Computed values

formula  symmetry  system  theory  remark  result
BaZnAs2O7  P21/c, no. 14  valence-band holes  HSE06 + spin-orbit coupling  The holes are so heavy that they may hop rather than move in bands, which the calculation assumes  Seebeck coefficient at 900 K and a carrier concentration of 1e+18 cm⁻³ 842 uV/K; Seebeck coefficient at 900 K and a carrier concentration of 1e+19 cm⁻³ 644 uV/K; Seebeck coefficient at 900 K and a carrier concentration of 1e+20 cm⁻³ 446 uV/K; Seebeck coefficient at 900 K and a carrier concentration of 1e+21 cm⁻³ 247 uV/K
MgGaAlSe4  I-4, no. 82  electrons as charge carriers  HSE06 + spin-orbit coupling  -  Seebeck coefficient at 900 K and a carrier concentration of 1e+18 cm⁻³ -472 uV/K; Seebeck coefficient at 900 K and a carrier concentration of 1e+19 cm⁻³ -281 uV/K; Seebeck coefficient at 900 K and a carrier concentration of 1e+20 cm⁻³ -143 uV/K
Tl2Pt2O7  Fd-3m  electrons  r2SCAN + spin-orbit coupling  The undoped crystal's own electrons and holes change the coefficient by 10 μV/K or more up to 10¹⁸ per cm³ at 900 K, and the second set's often at heavier doping and lower temperature too. Those values hang on the gap, and on giving electrons and holes the same relaxation time. r2SCAN usually makes a gap too narrow. HSE06 gives these bands a gap of 1.70 eV  Seebeck coefficient at 900 K and a carrier concentration of 1e+18 cm⁻³ -470 uV/K; Seebeck coefficient at 900 K and a carrier concentration of 1e+19 cm⁻³ -355 uV/K; Seebeck coefficient at 900 K and a carrier concentration of 1e+20 cm⁻³ -174 uV/K
CaSnSiO5  C2/c  holes  r2SCAN + spin-orbit coupling  -  Seebeck coefficient at 900 K and a carrier concentration of 1e+18 cm⁻³ 793 uV/K; Seebeck coefficient at 900 K and a carrier concentration of 1e+19 cm⁻³ 594 uV/K; Seebeck coefficient at 900 K and a carrier concentration of 1e+20 cm⁻³ 396 uV/K; Seebeck coefficient at 900 K and a carrier concentration of 1e+21 cm⁻³ 195 uV/K
chalcopyrite MgSnP2  -  valence-band holes  HSE06 + spin-orbit coupling  -  Seebeck coefficient at 900 K and a carrier concentration of 1e+18 cm⁻³ 716 uV/K; Seebeck coefficient at 900 K and a carrier concentration of 1e+19 cm⁻³ 518 uV/K; Seebeck coefficient at 900 K and a carrier concentration of 1e+20 cm⁻³ 324 uV/K; Seebeck coefficient at 900 K and a carrier concentration of 1e+21 cm⁻³ 149 uV/K
KLiSi2O5  P21, no. 4  electrons as charge carriers  HSE06 + spin-orbit coupling  -  Seebeck coefficient at 900 K and a carrier concentration of 1e+18 cm⁻³ -548 uV/K; Seebeck coefficient at 900 K and a carrier concentration of 1e+19 cm⁻³ -352 uV/K; Seebeck coefficient at 900 K and a carrier concentration of 1e+20 cm⁻³ -167 uV/K
SrHfTeO6  P-31c, no. 163  electrons as charge carriers  r2SCAN + spin-orbit coupling  -  Seebeck coefficient at 900 K and a carrier concentration of 1e+18 cm⁻³ -624 uV/K; Seebeck coefficient at 900 K and a carrier concentration of 1e+19 cm⁻³ -427 uV/K; Seebeck coefficient at 900 K and a carrier concentration of 1e+20 cm⁻³ -238 uV/K; Seebeck coefficient at 900 K and a carrier concentration of 1e+21 cm⁻³ -85 uV/K
K2SrBe2F8  R-3m  electrons  HSE06 + spin-orbit coupling  -  Seebeck coefficient at 900 K and a carrier concentration of 1e+18 cm⁻³ -562 uV/K; Seebeck coefficient at 900 K and a carrier concentration of 1e+19 cm⁻³ -365 uV/K; Seebeck coefficient at 900 K and a carrier concentration of 1e+20 cm⁻³ -178 uV/K